First-principles data

C6H11BrN2O (P-1) by r²SCAN+rVV10 => N 2p electron count per atom (filled states) 3.8, band center ε_2p − E_VBM of occupied N states -6.27 eV, Br 4p electron count per atom (filled states) 5.7, band center ε_4p − E_VBM of occupied Br states -0.93 eV
Ga2TeSeS (Cc) by r²SCAN+rVV10 => Ga 4s electron count per atom (filled states) 1.0, band center ε_4s − E_VBM of occupied Ga states -7.11 eV, Ga 4p electron count per atom (filled states) 1.8, Te 5s electron count per atom (filled states) 1.7, band center ε_5s − E_VBM of occupied Te states -10.63 eV, Te 5p electron count per atom (filled states) 4.2
Y2FeGa (P4/mmm) by DFT (r2SCAN) => Ga 4p electron count per atom (filled states) 2.3, occupied Ga 4p band centre relative to E_F -1.78 eV
Nb6MoRh (I4/mmm) by DFT (r2SCAN) => Nb 4d electron count per atom (filled states) 4.2, occupied Nb 4d band centre relative to E_F -2.09 eV, Mo 4d electron count per atom (filled states) 5.3, occupied Mo 4d band centre relative to E_F -2.12 eV, Rh 4d electron count per atom (filled states) 8.1, occupied Rh 4d band centre relative to E_F -3.44 eV
MgWO4 (Pbcn) by DFT (r2SCAN) => W 5d electron count per atom (filled states) 3.0, band center ε_5d − E_VBM of occupied W states -4.34 eV, O 2p electron count per atom (filled states) 5.0, band center ε_2p − E_VBM of occupied O states -2.54 eV
La6CoBi2 (Amm2) by r²SCAN+rVV10 => La 5d electron count per atom (filled states) 2.2, occupied La 5d band centre relative to E_F -1.49 eV, La 4f electron count per atom (filled states) 0.1, occupied La 4f band centre relative to E_F -1.15 eV, Co 3d electron count per atom (filled states) 7.8, occupied Co 3d band centre relative to E_F -1.73 eV
Ba3GaBi3 (Cmce) by r²SCAN+rVV10 => Ba 5p electron count per atom (filled states) 6.0, band center ε_5p − E_VBM of occupied Ba states -13.80 eV, Ga 4s electron count per atom (filled states) 1.3, band center ε_4s − E_VBM of occupied Ga states -6.45 eV, Ga 4p electron count per atom (filled states) 2.1, Bi 6s electron count per atom (filled states) 1.8
Sr2Pd4AuGa3 (P-4m2) by DFT (r2SCAN) => Ga 4p electron count per atom (filled states) 2.3, occupied Ga 4p band centre relative to E_F -2.74 eV
LaCo2Si (P63/mmc) by DFT (r2SCAN) => La 5d electron count per atom (filled states) 2.2, occupied La 5d band centre relative to E_F -2.28 eV, La 4f electron count per atom (filled states) 0.2, occupied La 4f band centre relative to E_F -1.92 eV, Co 3d electron count per atom (filled states) 7.8, occupied Co 3d band centre relative to E_F -2.73 eV
ScNb2C2 (C2/c) by DFT (r2SCAN) => Sc 3d electron count per atom (filled states) 1.8, occupied Sc 3d band centre relative to E_F -2.44 eV, Nb 4d electron count per atom (filled states) 4.0, occupied Nb 4d band centre relative to E_F -2.95 eV, C 2p electron count per atom (filled states) 3.3, occupied C 2p band centre relative to E_F -3.66 eV
Fe2Ge (P-62m) by DFT (r2SCAN) => Fe 3d electron count per atom (filled states) 6.9, occupied Fe 3d band centre relative to E_F -2.81 eV, Ge 4s electron count per atom (filled states) 1.4, occupied Ge 4s band centre relative to E_F -10.16 eV, Ge 4p electron count per atom (filled states) 3.2, occupied Ge 4p band centre relative to E_F -4.69 eV
ZnInGa4 (C2/m) by DFT (r2SCAN) => Ga 4s electron count per atom (filled states) 1.2, occupied Ga 4s band centre relative to E_F -5.85 eV, Ga 4p electron count per atom (filled states) 2.1, occupied Ga 4p band centre relative to E_F -3.97 eV
Ba3SrBi2S (Immm) by r²SCAN+rVV10 => Ba 5p electron count per atom (filled states) 6.0, band center ε_5p − E_VBM of occupied Ba states -13.86 eV, Bi 6s electron count per atom (filled states) 1.9, band center ε_6s − E_VBM of occupied Bi states -9.45 eV, Bi 6p electron count per atom (filled states) 4.9, band center ε_6p − E_VBM of occupied Bi states -0.94 eV
C14H22N2NiO4S4 (P-1) by r²SCAN+rVV10 => C 2p electron count per atom (filled states) 2.7, band center ε_2p − E_VBM of occupied C states -5.86 eV, O 2p electron count per atom (filled states) 4.6, band center ε_2p − E_VBM of occupied O states -4.65 eV, S 3p electron count per atom (filled states) 4.3, band center ε_3p − E_VBM of occupied S states -2.95 eV
C11H17F3N2O2 (P-1) by r²SCAN+rVV10 => C 2p electron count per atom (filled states) 2.7, band center ε_2p − E_VBM of occupied C states -5.57 eV, H 1s electron count per atom (filled states) 0.7, band center ε_1s − E_VBM of occupied H states -5.60 eV, O 2p electron count per atom (filled states) 4.7, band center ε_2p − E_VBM of occupied O states -3.51 eV
Pd6SiSb2 (P-62m) by DFT (r2SCAN) => Sb 5p electron count per atom (filled states) 3.3, occupied Sb 5p band centre relative to E_F -4.53 eV
Ba6PtAu2 (P21/c) by DFT (r2SCAN) => Ba 5p electron count per atom (filled states) 6.0, occupied Ba 5p band centre relative to E_F -14.46 eV, Pt 5d electron count per atom (filled states) 9.5, occupied Pt 5d band centre relative to E_F -3.21 eV, Au 5d electron count per atom (filled states) 9.9, occupied Au 5d band centre relative to E_F -4.61 eV
Ba2BiSbSe5 (Cmc21) by r²SCAN+rVV10 => Ba 5p electron count per atom (filled states) 6.0, occupied Ba 5p band centre relative to E_F -13.75 eV, Bi 6s electron count per atom (filled states) 2.0, occupied Bi 6s band centre relative to E_F -11.44 eV, Bi 6p electron count per atom (filled states) 2.3, Sb 5s electron count per atom (filled states) 1.9
MgCoNiSn (F-43m) by DFT (r2SCAN) => Co 3d electron count per atom (filled states) 8.0, occupied Co 3d band centre relative to E_F -2.02 eV, Ni 3d electron count per atom (filled states) 9.0, occupied Ni 3d band centre relative to E_F -1.94 eV, Sn 5s electron count per atom (filled states) 1.5, occupied Sn 5s band centre relative to E_F -8.58 eV
SbAsP2 (Cm) by r²SCAN+rVV10 => Sb 5s electron count per atom (filled states) 1.8, band center ε_5s − E_VBM of occupied Sb states -9.14 eV, Sb 5p electron count per atom (filled states) 2.9, band center ε_5p − E_VBM of occupied Sb states -3.91 eV, As 4s electron count per atom (filled states) 1.8, band center ε_4s − E_VBM of occupied As states -10.96 eV
Ba2Au3As (Fmmm) by DFT (r2SCAN) => Ba 5p electron count per atom (filled states) 6.0, occupied Ba 5p band centre relative to E_F -13.88 eV, Au 5d electron count per atom (filled states) 9.8, occupied Au 5d band centre relative to E_F -4.52 eV, As 4s electron count per atom (filled states) 1.8, occupied As 4s band centre relative to E_F -10.68 eV
Tl3LaPu2Se6 (C2/m) by r²SCAN+rVV10 => Tl 6s electron count per atom (filled states) 1.9, band center ε_6s − E_VBM of occupied Tl states -4.67 eV, Tl 6p electron count per atom (filled states) 0.9, La 5d electron count per atom (filled states) 1.7, La 4f electron count per atom (filled states) 0.2, band center ε_4f − E_VBM of occupied La states -1.70 eV
NaLiMgSe2 (P3m1) by DFT (r2SCAN) => Se 4p electron count per atom (filled states) 5.4, band center ε_4p − E_VBM of occupied Se states -1.49 eV
NbNi4In (Cmcm) by DFT (r2SCAN) => In 5p electron count per atom (filled states) 2.3, occupied In 5p band centre relative to E_F -3.56 eV
K3Ce3PaS8 (R-3m) by r²SCAN+rVV10 => K 3p electron count per atom (filled states) 6.0, band center ε_3p − E_VBM of occupied K states -14.72 eV, Ce 5d electron count per atom (filled states) 1.7, Ce 4f electron count per atom (filled states) 1.2, band center ε_4f − E_VBM of occupied Ce states -0.60 eV, Pa 6d electron count per atom (filled states) 2.4
K2SiTe3O12 (R-3m) by DFT (r2SCAN) => K 3p electron count per atom (filled states) 6.0, band center ε_3p − E_VBM of occupied K states -11.51 eV, Si 3p electron count per atom (filled states) 0.9, band center ε_3p − E_VBM of occupied Si states -5.72 eV, Te 5s electron count per atom (filled states) 0.7, band center ε_5s − E_VBM of occupied Te states -10.35 eV
Sr4PdPt3 (Pmm2) by DFT (r2SCAN) => Pd 4d electron count per atom (filled states) 9.7, occupied Pd 4d band centre relative to E_F -2.19 eV, Pt 5d electron count per atom (filled states) 9.5, occupied Pt 5d band centre relative to E_F -2.17 eV
LaZn2GaGe (P4/nmm) by DFT (r2SCAN) => Ge 4p electron count per atom (filled states) 3.6, occupied Ge 4p band centre relative to E_F -3.25 eV
NiMn3Am4O12 (P-1) by r²SCAN+U => Ni 3d electron count per atom (filled states) 8.2, occupied Ni 3d band centre relative to E_F -4.34 eV, Mn 3d electron count per atom (filled states) 4.9, occupied Mn 3d band centre relative to E_F -4.83 eV, Am 6d electron count per atom (filled states) 1.1, occupied Am 6d band centre relative to E_F -4.87 eV
YZn3As3 (Ama2) by DFT (r2SCAN) => Y 4d electron count per atom (filled states) 2.0, Zn 3d electron count per atom (filled states) 10, band center ε_3d − E_VBM of occupied Zn states -7.57 eV, As 4s electron count per atom (filled states) 1.7, band center ε_4s − E_VBM of occupied As states -11.37 eV, As 4p electron count per atom (filled states) 4.5
CH7F5N6O2S (P-1) by r²SCAN+rVV10 => N 2p electron count per atom (filled states) 3.5, band center ε_2p − E_VBM of occupied N states -4.70 eV, S 3p electron count per atom (filled states) 1.3, band center ε_3p − E_VBM of occupied S states -10.14 eV, F 2p electron count per atom (filled states) 5.3, band center ε_2p − E_VBM of occupied F states -5.50 eV
CePdSn (P-62m) by DFT (r2SCAN) => Sn 5s electron count per atom (filled states) 1.3, occupied Sn 5s band centre relative to E_F -7.69 eV, Sn 5p electron count per atom (filled states) 2.7, occupied Sn 5p band centre relative to E_F -2.73 eV